Computed values

We ran rev-vdW-DF2 on outward diffusion of N at the Ru(0001) surface (the most weakly bound atom of an adsorbed layer of 5.2 N atoms/nm² (3 per cell), with the others left on the surface, from its most stable site 2.15 to 4.3 Å deep to that up to 2.15 Å deep) (remark: not checked against measurements) and found that its effective barrier for the overall process, ZPE not included is 1.36 eV, its zero-point energy correction to the barrier is 0 eV and its attempt frequency ν0 (T = 300 °C) is 5.8e+12 s⁻¹. When the reaction H(g) + Br* → HBr(g) (abstraction by a radical) at a surface Si atom on Si(111) surface covered with adsorbed bromine (1.15 nm² cell) is calculated with r2SCAN+rVV10 (remark: this method missed its lab check on barriers), the energetic span of the reaction path, desorption included (largest rise from any state to a later one) is 0.30 eV. We ran HSE06-D3(BJ)//r2SCAN+rVV10 with a ωB97M-V cluster correction on the etch step (*O)3Si(NH2) + HF(g) + H2O(g) → (*O)2SiF(NH2) + *OH + H2O(g) (HF breaking the Si-O back bond, with H2O as the proton's relay) on (101) surface of α-cristobalite SiO2 with a single-silanol density of 4.9 nm⁻² (1.63 nm² cell) (remark: r2SCAN+rVV10 missed its lab check on barriers; a better way to the gas may need less) and found that its overall reaction barrier, taken as the greatest climb from any state to a later one on the energy profile including desorption is 1.53 eV.